Task: estimate the PBE result for a sheet of PbBrCl (remark: doubtful: the cell and its end members may not have kept one structure).
Answer: E_mix (reference: PbBr2 and PbCl2 sheets of the same type) 0.528 meV per atom

Q: What does PBE give for a sheet of Pb3BrCl5 (remark: doubtful: the cell and its end members may not have kept one structure)?
A: The E_mix (reference: PbBr2 and PbCl2 sheets of the same type) is 0.276 meV per atom.